[r2SCAN] RbNaHo₂O₄ (space group P6̄m2, No. 187): cell volume per atom = 15.3 Å^3/atom
[r2SCAN] Ti4NiCd2 (space group I4/mmm), (001) surface: electron work function = 3.82 eV
[r2SCAN+rVV10] In₆AlAs₇ (space group Cm, No. 8): rigidity modulus = 30 GPa, Young's modulus E = 79 GPa
[r2SCAN+rVV10] In₂VO₄(AsO₄) (space group Amm2, No. 38), element: Li: mean binding energy of lithium atoms in the host's interstices = 1.74 eV, average lithium insertion voltage = 1.74 V, volume expansion upon Li insertion = 1.2 %, inserted Li per f.u. = 1, ΔE vs. competing phases (Li-filled host) = 104 meV/atom
[r2SCAN] Re₂₃OsAl₂₄Si₂₄H (space group P1, No. 1), spin polarisation off: volumetric mass density = 9.86 g/cc, atomization energy per atom = 5.72 eV/atom
[r2SCAN+U] AlV4O8 (space group R3m): maximum atomic magnetic moment μ_max = 1.43 μB, magnetization = 0.00 T, lowest energy among non-FM spin configurations, referenced to FM = -10 meV per magnetic atom
[r2SCAN] KZr₈N₄Te₈ (space group R3̄m, No. 166): volumetric mass density = 5.73 g/cc, energy relative to the most stable decomposition products = 189 meV/atom, atomization energy per atom = 5.24 eV/atom, density of states at the Fermi level = 0.43 per eV per atom
[r2SCAN] Ba24RhSb5I30 (space group C2/m), (001) surface: surface energy per unit area = 0.12 J/m²
[r2SCAN (on a learned potential's structures, which DFT didn't relax again where its forces were small, with any size correction from that potential's own relaxations)] Nd₂Ti₃O₉ (space group Cm, No. 8), ion: Cu, by: interstitial, directions: 1: Em (Cu_i, lowest-barrier path) = 4.15 eV
[HSE06] chalcopyrite In₀.₅Al₀.₅As: calculated energy gap = 1.58 eV
[RPBE] Li₆Zn₂P (space group P3̄m1, No. 164), (0001) surface (remark: on the first side of (0001), next to Li and Zn): RPBE energy barrier for dissociative chemisorption of N₂(g) = 1.02 eV, activation barrier Ea for N₂(ads) dissociation calculated with the RPBE functional = 1.34 eV, RPBE transition-state energy for N₂ dissociation = 1.02 eV, dissociative chemisorption energy of N₂ with fragments on neighbouring sites at the RPBE level = 0.16 eV
[r2SCAN] Mn₂Fe₆N₉H (space group R3m, No. 160): volumetric mass density = 5.17 g/cc, energy relative to the most stable decomposition products = 91 meV/atom, atomization energy per atom = 4.60 eV/atom, density of states at the Fermi level = 0.17 per eV per atom
[r2SCAN] Sr₃SnNb₈O₂₄ (space group C2, No. 5): cell volume per atom = 12.9 Å^3/atom
[r2SCAN] LiCa₆LaTi₈O₂₄ (space group Pm, No. 6): rigidity modulus = 91 GPa, Young's modulus E = 229 GPa
[r2SCAN+rVV10] Tl11Nb8Se16 (space group R3m): ΔEf = -0.76 eV/atom
[HSE06] CsRbW₃Tc₃Sb₃Se₃ (space group P2₁/m, No. 11): calculated energy gap = 0.34 eV